[r2SCAN+rVV10] Mg2HgZn2Te5(100) slab [Imm2], slab thickness = 6.7 Å: specific surface energy = 0.42 J/m²
[vdW-DF-cx] Ta3WO6 [R3] (remark: doubtful: the cells may differ in a second way, such as a distortion that only some of them made, so their differences needn't come from the stated change): DOS near EF (about ±0.4 eV) = 0.529 states/eV per atom
[TASK] GaAlSe3 [Cc]: calculated band gap = 2.57 eV
[r2SCAN+D3(BJ)] Sc2Se3 [P-3m1]: ΔHf = -1.92 eV per atom
[PBEsol+D3(BJ)] Cs2TlSb(010) slab [Imm2], slab thickness = 9.4 Å (remark: doubtful: it includes the strain energy of another functional's geometry): specific surface energy = 0.38 J/m²
[DFT (PBEsol)] BaIr [P63/mmc]: calculated band gap = 0.00 eV
[hybrid DFT (HSE06)] La3AuAl3Si2 [P31m], neutral lanthanum-on-aluminum antisite (La_Al), simulation box of 27 atoms: DOS near EF (about ±0.4 eV) = 0.432 states/eV per atom
[DFT (r2SCAN)] Ir2MnTe6, (010) film, about 8 Å thick (on the ordered crystal's own axes), with Nb for the outermost Ir: calculated band gap = 0.00 eV